compound, space group, case, method, remark, result
TiN (titanium nitride), Fm3̄m, "periodically ordered alloy containing 1 W_Ti per 8 Ti lattice sites, neutral Ti7WN8 cell of symmetry Fm-3m, in tension along [100], other stresses relaxed", GGA-PBEsol, not checked against measurements; earlier instabilities weren't tested; the pure host has one before its peak, ideal strength in tension (first peak of the true stress vs. strain curve) 35.2 GPa; critical engineering strain ε_c at peak tensile stress 13.6 %
"Se-doped 4H-SiC (P6₃mc, 1.3×10²¹ cm⁻³, 2.78% of C sites substituted)", -, "dopants neutral and periodically repeated, site with 4 Si nearest neighbours (hexagonal), cell held at the undoped r2SCAN lattice, Wyckoff site symmetry m, SOC off", HSE06 on r²SCAN geometries, "not checked against measurements; another form is close in energy, and other methods may prefer it; one dopant per cell can't show mixed charge states", free-carrier-to-dopant ratio n_free/N_dop (carriers in host bands) 0.00